| Formula | Space group | Case | Theory | Remark | Result |
|---|---|---|---|---|---|
| perovskite BaTiO3 with 1 Mg for Ti and 2 Nb for Ti in 8 formula units | - | lowest arrangement found, stress-free, space group Cm, pseudocubic axes a ≤ b ≤ c | PBEsol on r2SCAN+rVV10 geometries | not checked against measurements | average Born effective charge of Nb along the a axis 7.86 e; mean Nb BEC along b 6.72 e; ⟨Z*<sub>cc</sub>⟩ of Nb 6.72 e; average Born effective charge of Ti along the a axis 6.00 e; mean Ti BEC along b 6.05 e; ⟨Z*<sub>cc</sub>⟩ of Ti 6.05 e |
| rutile cell of 8 TiO<sub>2</sub> formula units with 2 Ti replaced with Y and 1 O atom removed | - | lowest arrangement found, (101) film clamped to the lattice of RuO2, space group P1 | GGA-PBEsol | not checked against measurements; the rutile cell is partly reconstructed; the film keeps a shear from its dopants' order | in-plane misfit strain from the basal lattice constant (tensile positive) -5.93 %; in-plane misfit strain from the c lattice constant (tensile positive) -0.85 % |
| clean Mo(110) | - | band of the C-H stretch of CH3 bonded to three Mo (one mode per cell) at the reacting site after the step GaMe3 → GaMe2* + Me*, 1.1 nm² cell | r2SCAN+rVV10 | not checked against measurements; the product may have lower forms | infrared intensity per cell for polarization perpendicular to the surface 0.1 km/mol |
| amorphous In-Ga-Zn oxide (In:Ga:Zn = 3:1:2) | - | O atom (bonded to 2 In and 1 Ga; 2.51 Å from the defect) at an O vacancy holding two H (charge 0; as two H on metals; the missing O was bonded to 4 In; nearest metals In at 2.1 Å, In at 2.2 Å, In at 2.5 Å, In at 2.5 Å and Ga at 3.6 Å) | LAK on r2SCAN geometries | such values missed their lab check; a learned potential made the glass | ¹⁷O quadrupolar coupling constant C_Q 4.73 MHz |
| 4H-SiC | P63mc | Ga on Si's site next to Si on C's site, 4H polytype, charge 0, Cs symmetry, local vibrational mode: the highest of 2, in a phonon gap | r2SCAN meta-GGA | - | mode kinetic energy fraction on the defect Si 0.45; kinetic-energy fraction of the mode carried by the higher-contributing of 2 Si atoms 2.15 Å from the defect's Si 0.22; fraction of the mode's kinetic energy on a Si atom 2.15 Å from the defect Si (smaller fraction of 2 such atoms) 0.19; angle of the mode eigenvector to the crystallographic c axis at the defect's silicon atom 28 ° |
| C | Fd-3m, No. 227 | Cl<sub>C</sub>, net spin 1 μB at charge +2 and 2 μB at charge +1 | r2SCAN meta-GGA | the spin is unsure | configuration coordinate displacement ΔQ for the +2/+1 transition 1.08 amu^½ Å; largest atom displacement on changing charge state, +2/+1 0.16 Å |
| IrSi | Pnma, No. 62 | MnP-type structure, axes b < a < c, in tension along [010], other stresses relaxed | r2SCAN meta-GGA | past the first instability in r2SCAN | shortest Ir–Si bond length at peak stress among bonds present in the unstrained crystal 2.43 Å; largest separation of initially neighbouring iridium and silicon atoms at the highest stress reached 2.78 Å; shortest Si–Si bond length at peak stress among bonds present in the unstrained crystal 2.94 Å; longest Si–Si bond length at peak stress (bonds as defined in the unstrained crystal) 2.94 Å; shortest Ir–Ir bond length at peak stress among bonds present in the unstrained crystal 2.74 Å; longest Ir–Ir bond length at peak stress (bonds as defined in the unstrained crystal) 2.74 Å |
| ZrO<sub>2</sub>:Al,H (P21/c monoclinic) with 6.25% cation-site Al and 3.12% anion-site H | - | stress-free, one quasi-random Zr30Al2O62H2 cell | HSE06 hybrid DFT | - | one third of the trace of the static dielectric tensor at fixed strain 18.8; ε<sub>min</sub>^S (static, smallest principal value) 16.0; intermediate principal value of the clamped static dielectric tensor 19.2; largest principal low-frequency dielectric constant, clamped (fixed strain) 21.1 |
| gaseous NiCp | - | name: (cyclopentadienyl)nickel | binary-encounter-Bethe (BEB) theory on G0W0 levels//ωB97X-D3(BJ) | not checked against measurements | k<sub>iz</sub> (Maxwellian, T<sub>e</sub> = 2 eV) 9.8e-16 m³/s; k<sub>iz</sub> (Maxwellian, T<sub>e</sub> = 3 eV) 5.4e-15 m³/s; k<sub>iz</sub> (Maxwellian, T<sub>e</sub> = 5 eV) 2.7e-14 m³/s; k<sub>iz</sub> (Maxwellian, T<sub>e</sub> = 10 eV) 1.2e-13 m³/s |
| low-density a-InGaZnO<sub>4</sub> (ρ = 4.75 g/cm³) | - | interstitial H (charge +1) | r2SCAN meta-GGA | not checked against measurements; a learned potential made the glass; without the cell's charged background, about 0.2 eV higher per unit of positive charge; with the core hole its sign may differ; some sites aren't minima in HSE06; some sites include a lasting rearrangement of the glass | site-averaged initial-state chemical shift of the O 1s binding energy (mean for O up to 4 Å from the defect, OH groups excluded, relative to their own defect-free values, 33 defect sites) 0.15 eV; initial-state O 1s binding energy shift (averaged over non-hydroxyl O within 4 Å of the defect, relative to the same atoms in the defect-free structure, minimum of 33 sites) -0.22 eV; highest of 33 per-site averages of the initial-state O 1s XPS binding energy shift for non-hydroxyl oxygen within 4 Å of the defect, with respect to the same atoms in its absence 0.30 eV |
| clean Co(0001) | - | C atom (bonded to H, 2 C and Pt, and to Co of the surface; one of 2 alike) of intact adsorbed Pt(MeCp)Me3, coverage 1.19 per nm² | RPBE ΔSCF on r2SCAN+rVV10 geometries | its lab check passed, but had no case like this; at best metastable, as a reacted form is lower | E<sub>B</sub>(C 1s) (E<sub>F</sub> = 0, calibrated to one experimental line) 284.54 eV |
| Si<sub>2</sub>Cl<sub>6</sub>/Si-terminated CoSi<sub>2</sub>(111) with an Cl precoverage of 8.1 nm⁻² | - | 1.12 nm² cell | optB88-vdW//rev-vdW-DF2 | the same calculation in rev-vdW-DF2 missed its lab check on clean surfaces; the surface itself rearranges | ΔE<sub>ads</sub> (negative for stable adsorption) -0.51 eV; ΔE<sub>ads</sub> relative to the clean surface (positive = weaker adsorption) 0.14 eV |
| a 6-atom Fe cluster on Si(111), with one CH3 on each top Si atom | - | lowest heaped or upright form | r2SCAN+rVV10 | may include a change of the surface itself; an atom lies within the surface; the lowest form lies wholly beneath the top layer; its magnetic state differs between methods | shortest intracluster Fe–Fe distance 2.41 Å; shortest interatomic distance to Si in the surface 2.21 Å; net spin magnetisation of the cluster by Hirshfeld partitioning 6.0 μ_B; cluster/support interaction energy with the isolated cluster kept at its adsorbed geometry (positive for attraction) 13.19 eV |
| near-interfacial F_i defect in an a-HfO<sub>2</sub>/a-InGaZn<sub>4</sub>O<sub>7</sub> stack | - | 1.9 Å into the amorphous HfO2 from interface 1, bonded to 3 Hf at charge +1, bonded to 4 Hf at charge -1, Fermi level at the VBM of amorphous InGaZn4O7, against F2 molecules | HISS | one site in one model; includes a wider rearrangement of the stack; the defect moves or rebonds away from this site; not checked against measurements | defect formation energy in charge state +1 -3.69 eV |
| inward diffusion of O at the Ni-terminated δ-Ni2Si(100) surface | - | axes b < a < c, 1.9 O atoms/nm², from its most stable site up to 2.15 Å deep to that 2.15 to 4.3 Å deep | r2SCAN+rVV10 on rescaled rev-vdW-DF2 geometries | not checked against measurements; a whole plane shifted sideways, so it may depend on the slab's size; a lower route may have been missed; not the effective barrier, as the route passes a lower minimum that would trap the atom | energy of the saddle point relative to the starting site, without zero-point energy 1.62 eV |
| gas-phase reaction CoCp(CO)2 + SiH(OSiH3)3 → CoH(CO)2 + Si(OSiH3)3(cyclo[CHCHCHCHCH]) | - | second reactant: a molecular model of a hydride; surface modeled: silica | r2SCAN-D4//ωB97X-D3(BJ) | not checked against measurements; the saddle lies below the separated products; spin-contaminated | activation enthalpy at 298 K relative to the separated reactants on the singlet surface 197.4 kJ mol⁻¹ |